First-principles data

## reaction AlH(iPr-amd)* → AlH* + iPr-amd* on Al-terminated NiAl(100), iPr-amd: N,N'-diisopropylacetamidinate
r2SCAN+rVV10//rev-vdW-DF2 results
remark: this method puts whole depositions too far uphill
reaction energy (each species adsorbed separately): -0.32 eV

## gaseous Mg(EtCp)(OH)⁺, doublet, cation of: (ethylcyclopentadienyl)(hydroxo)magnesium
ωB97X-D3(BJ) results
shortest Mg-C distance (center to ligand): 2.393 Å
longest Mg-C distance (center to ligand): 2.475 Å
Mg-O distance: 1.731 Å
EtCp-Mg-O angle: 170 degrees

## ZnInGaO4 (R3m), ordered model, (3 Ga + 1 Zn)-coordinated O site
DFT (r2SCAN) results
on-site force constant of O (intermediate direction): 18.9 eV/Å²
on-site force constant of O (stiffest direction): 18.9 eV/Å²

## elementary step CH3OH* → CH3* + OH* over Ru(10-15) at a PhEt precoverage of 1.8 per nm², 1.69 nm² cell, PhEt: ethylbenzene
RPBE//rev-vdW-DF2 results
remark: only an estimate, as no saddle converged; the reactant is unbound in this method, so this means little
activation barrier from the adsorbed reactant: 1.38 eV

## bare Cu(111), C atom (bonded to 3 H and Si; one of 3 alike) of intact adsorbed SiMe3(OH), coverage 1.14 per nm²
r2SCAN on r2SCAN+rVV10 geometries results
Bader charge of C (ground state): -0.73 e
range of the initial-state C 1s shifts over the like atoms (highest less lowest): 0.20 eV

## monoclinic ZrO2 (P21/c), C on O's site next to Ti on Zr's site, charge -1, spin 1/2, on the O site with 4 Zr at a mean 2.21 Å, about C1 symmetry, nucleus: Zr with 6 O at 2.04 to 2.32 Å and 1 C at 2.26 Å, 2.26 Å from the atom with the most spin
PBEsol on HSE06 geometries results
remark: hardly checked against measurements for such a metal; this charge is never the stable one; the isotropic part is numerically unsure by about 3 MHz; the isotropic part lacks core polarization
isotropic ⁹¹Zr hyperfine coupling a: -23.6 MHz

## one adsorbed Zr atom on an Mg(0001) substrate
RPBE results
remark: the same calculation in r2SCAN+rVV10 missed its lab check on barriers
hopping diffusion barrier in the easiest direction: 0.088 eV

## the reaction CH3CH2OH* → CH3CH2O* + H* on Rh(111) precovered with 2.5 Me-amd per nm², 1.57 nm² cell, Me-amd: N,N'-dimethylacetamidinate
harmonic transition-state theory on rev-vdW-DF2 results
remark: this method missed its lab check on clean surfaces' barriers
log10 of the forward rate constant in s⁻¹ (200 °C): 6.3
log10 of the forward rate constant in s⁻¹ (300 °C): 7.3
log10 of the forward rate constant in s⁻¹ (400 °C): 8.0
log10 of the backward rate constant in s⁻¹ (300 °C, per site at unit coverages): 6.5

## (H2)_i in a-In2O3, mean over sites next to voids
r2SCAN + transition-state theory results
remark: a learned potential made the glass; not checked against measurements
log10 of the lowest-barrier hop's rate per second (charge 0, H2 moves to another place, at 100 °C): 2.7
log10 of the lowest-barrier hop's rate per second (charge 0, H2 moves to another place, at 250 °C): 5.5
log10 of the lowest-barrier hop's rate per second (charge 0, H2 moves to another place, at 400 °C): 7.1

## Hf atom occupying an Ru site in amorphous Ru50Ta50, mean across local environments, one per site
DFT (r2SCAN) results
remark: not checked against measurements; a learned potential made the glass; only 1 site gave a value; sites were chosen for an easy hop of the host's atom
binding energy to a neighbouring Ru vacancy (positive if they attract): 0.09 eV

## splitting of surface-bound Si2Cl6 into adsorbed SiCl2SiCl3 and one chlorine adatom on the silicon-terminated (111) face of CoSi2 precovered with 5.4 cobalt atoms per square nanometer, in-plane cell area 1.12 nm²
rev-vdW-DF2 results
remark: this method missed its lab check on clean surfaces' barriers; the saddle is mainly another motion than the bond's breaking
activation barrier from the adsorbed reactant: 0.05 eV
energy of the transition state relative to the gas-phase reactant: -1.11 eV

## Cu2O (Pn-3m), Na on Cu's site next to Zn on Cu's site, charge -1, atom: Zn with 2 O at 2.05 Å and 4 Cu at 2.44 to 2.62 Å, part of the defect
r2SCAN ΔSCF results
remark: such values missed their lab check, which had only other elements
initial-state part of the Zn 2p shift (relative to Zn on Cu's site at charge +1): -2.05 eV

## TaN (P-6m2), interstitial Na
DFT (r2SCAN) results
remark: not checked against measurements; a structure wasn't relaxed in its final electronic state
solution energy (against bulk Na): 11.03 eV

## wurtzite AlN (P63mc), Si on Al's site next to a vacancy of N, net spin 0 μB at charge -2 and 1 μB at charge -3
DFT (r2SCAN) results
remark: one charge is never the lowest (negative U); this method missed its lab check
transition level above valence band (-2/-3): 4.50 eV
transition level below conduction band (-2/-3): 0.40 eV

## gaseous SeCl(OiPr), name: chloro(isopropoxo)selenium
binary-encounter-Bethe (BEB) theory on G0W0 levels//ωB97X-D3(BJ) results
remark: this method missed its lab check
peak total electron-impact ionization cross section: 17.9 Å²

## monoclinic HfO2 (P21/c), complex formed by an O vacancy and Hf-site Sc, O sublattice position coordinated by 3 Hf atoms, mean separation 2.08 Å, total spin magnetization 1 μB (charge state +2), 0 μB (charge state +1)
HISS results
remark: the host also self-traps holes; such values missed their lab check
vertical photoionization energy (hole release from charge +2): 2.35 eV

## the product complex of the gas-phase reaction MoO2(acac)2 + SiH(NH2)3 → MoH(O)2(acac) + Si(NH2)3(OC(CH3)(CHC(O)(CH3))), singlet; second reactant: a molecular model of a hydride on nitride; surface modeled: silicon nitride; acac: acetylacetonate
ωB97M-V//ωB97X-D3(BJ) results
remark: not checked against measurements
enthalpy at 298 K relative to the separated reactants: -47.7 kJ/mol

## N on O's site near the interface of amorphous Al2O3 on amorphous InGaZnO4, 2.7 Å into the amorphous InGaZnO4 from interface 2, at a site bonded to 1 Ga + 2 In + 1 Zn
DFT (r2SCAN) results
remark: one site in one model; a nearby site is lower; a lower state of another sort isn't counted; includes a wider rearrangement of the stack; an unsure charge correction; the same calculation in HSE06 missed its lab check
effective correlation energy U (charge +2): 0.53 eV

## SiCH3 adsorbed on Si-terminated NbSi2(10-12) precovered with 9.8 C per nm², in-plane cell area 1.53 nm²
r2SCAN+rVV10//rev-vdW-DF2 results
remark: the same calculation in rev-vdW-DF2 missed its lab check on clean surfaces; the surface itself rearranges; the layer rearranges into a lower form than its reference; the search may have missed a lower arrangement of the layer; may include a further rebuilding of the surface; the layer is metastable
formation energy (against CH4(g), SiH4(g) and H2(g)): 0.81 eV
change in adsorption energy from the clean surface (positive if weaker): 1.43 eV

## C (Fd-3m), Si on a lattice site, charge state q = 0
HSE06 (partly with r2SCAN force constants) + T-matrix results
remark: not checked against measurements
lowest resonant phonon-scattering frequency (sharp or broad, from the scattering phase shifts): 14 THz

## near-interface V_O–S defect in the a-Al2O3/β-Ga2O3(-201) stack, distance from interface 1 into the amorphous Al2O3: 1.1 Å
hybrid DFT (HSE06) results
remark: one site in one model; the passivant doesn't stay bonded at the defect; this method missed its lab check
isotropic S-33 hyperfine coupling of the atom with the most spin (charge state +5): 57.0 MHz

## GaN (F-43m), in shear on (111) along [11-2], other stresses relaxed
DFT (r2SCAN) results
true shear stress (at 1.4% shear strain): 1.12 GPa
true shear stress (at 3.5% shear strain): 2.67 GPa
true shear stress (at 7% shear strain): 4.92 GPa
true shear stress (at 10.5% shear strain): 6.84 GPa
true shear stress (at 14% shear strain): 8.45 GPa
true shear stress (at 17.5% shear strain): 9.83 GPa

## amorphous SiO2 surface with 1.4 free OH/nm², etch step (*O)Si(OH)3 + H2O(g) → *OH + Si(OH)4(g) (H2O breaking the last Si-O back bond; once the site has reacted with 2 H2O), scission of the 1.63 Å bond at the Si with starting Si-O bonds of 1.61, 1.63, 1.63 and 1.63 Å, in-plane cell area 1.45 nm²
transition-state theory on HSE06-D3(BJ)//r2SCAN+rVV10 with a CCSD(T) cluster correction results
remark: r2SCAN+rVV10 missed its lab check on barriers; one patch of a glass that a learned potential made; one site of one small amorphous model; the reference surface relaxed to a lower form; the surface is metastable, as it has a lower form
log10 of the rate of crossing the barrier in s⁻¹ (from the gas at 1 Torr, per free site, 25 °C): -16.7
log10 of the rate of crossing the barrier in s⁻¹ (from the gas at 1 Torr, per free site, 250 °C): -8.9
log10 of the rate of crossing the barrier in s⁻¹ (from the gas at 1 Torr, per free site, 600 °C): -4.7
log10 of the rate constant of crossing the barrier in s⁻¹ (from the adsorbed state, 25 °C): -16.1
log10 of the rate constant of crossing the barrier in s⁻¹ (from the adsorbed state, 250 °C): -4.2
log10 of the rate constant of crossing the barrier in s⁻¹ (from the adsorbed state, 600 °C): 2.1

## SiC (polytype 4H, P63mc) with 3.8×10²⁰ cm⁻³ of Bi impurities at 0.781% occupancy of the C sublattice, r2SCAN cell dimensions of the dopant-free crystal, periodic neutral dopants, h site 4-fold coordinated by Si, local point group 3m, spin-orbit effects excluded
DFT (r2SCAN) results
remark: not checked against measurements; another form is close in energy, and other methods may prefer it; its carriers are neither clearly free nor bound
shift of the valence band edge on doping (aligned at the host's cores): -0.078 eV
spectral weight kept by the valence band edge: 82 %
share of the valence band edge on Bi: 1.0 %
spin splitting of the valence band edge (minority minus majority): 0.001 eV